First-principles data

With a collision-limit estimate on CCSD(T)//PBE0-D3(BJ) with Lindemann falloff, we obtain for the gas-phase reaction Al(iPr-amd)(C2H5)2 → Al(C2H5)2 + iPr-amd (iPr-amd: N,N'-diisopropylacetamidinate) (remark: not checked against measurements) a common logarithm of an upper bound to k in s⁻¹ at 300 °C, N2 bath gas at 100 Pa of -25.7.

Calculations on the gas-phase reaction AlH2(MeCp) → AlH + MeCpH (MeCpH: 1-methylcyclopentadiene) with transition-state theory on ωB97M-V//PBE0-D3(BJ) with Lindemann falloff (remark: this method missed its lab check on main-group rates; a bond opens before this saddle, over an unknown barrier) yield a common logarithm of an upper bound to k in s⁻¹ at 300 °C, N2 bath gas at 100 Pa of -7.3.

With a collision-limit estimate on ωB97M(2)//PBE0-D3(BJ) with Lindemann falloff, we obtain for the gas-phase reaction cyclo[C(CH3)(SiH3)CHCHCHCH] → MeCp + SiH3 (remark: not checked against measurements) a common logarithm of an upper bound to k in s⁻¹ at 300 °C, N2 bath gas at 100 Pa of -6.6.

Calculations on the gas-phase reaction Al(CH3)BrCl → AlBrCl + CH3 with a collision-limit estimate on CCSD(T)//PBE0-D3(BJ) with Lindemann falloff (remark: not checked against measurements) yield a common logarithm of an upper bound to k in s⁻¹ at 300 °C, N2 bath gas at 100 Pa of -13.9.

With a collision-limit estimate on ωB97M(2)//PBE0-D3(BJ) with Lindemann falloff, we obtain for the gas-phase reaction Ru(C6H6)(tmm) → Ru(C6H6) + tmm (tmm: trimethylenemethane) (remark: not checked against measurements; far from the other functionals; a species has a lower, rearranged form) a common logarithm of an upper bound to k in s⁻¹ at 300 °C, N2 bath gas at 100 Pa of -29.1.

Calculations on the gas-phase reaction cyclo[CH(CH2CH3)CH2CH2CH2CH2CH2] → cyclo[CH(CH2)CH2CH2CH2CH2CH2] + CH3 with a collision-limit estimate on CCSD(T)//PBE0-D3(BJ) with Lindemann falloff (remark: not checked against measurements) yield a common logarithm of an upper bound to k in s⁻¹ at 300 °C, N2 bath gas at 100 Pa of -14.5.

With a collision-limit estimate on r2SCAN-D4//PBE0-D3(BJ) with Lindemann falloff, we obtain for the gas-phase reaction Rh(EtCp)(chd) → Rh(cyclo[CH2CHCHCHCHCH])(EtCp) + H (chd: 1,3-cyclohexadiene) (remark: not checked against measurements) a common logarithm of an upper bound to k in s⁻¹ at 300 °C, N2 bath gas at 100 Pa of -12.6.

With a collision-limit estimate on r2SCAN-D4//PBE0-D3(BJ) with Lindemann falloff, we obtain for the gas-phase reaction CH3CHCH2 → CH2CH + CH3 (remark: not checked against measurements) a common logarithm of an upper bound to k in s⁻¹ at 300 °C, N2 bath gas at 100 Pa of -17.1.